amorphous SiO$_{2}$ with a surface fluorine density of 4.1 nm⁻², surface Si atom (bonded to 4 O, and to C of the adsorbate; 2.9 Å below the adsorbate-free surface's top heavy atom) beside intact adsorbed 1,3-dimethylimidazol-2-ylidene, coverage 0.69 × 10¹⁴ cm⁻²; r2SCAN+rVV10 (remark: one small patch, and a learned potential made the glass; the surface is metastable, as it has a lower form); smallest bonded Si–O distance: 1.68 angstrom; max. Si-O bond distance: 1.72 angstrom; Si(surface)-C(adsorbate) bond distance: 2.01 angstrom
adsorbate-free Mo(110), Si atom (bonded to 3 O and C) of intact adsorbed Si(nPr)(OMe)3, coverage 0.65 × 10¹⁴ cm⁻²; r2SCAN+rVV10 (remark: at best metastable, as a reacted form is lower); smallest bonded Si–O distance: 1.65 angstrom; max. Si-O bond distance: 1.66 angstrom; silicon–carbon bond length: 1.86 angstrom; z − z(top heavy atom of the adsorbate-free surface): 3.0 angstrom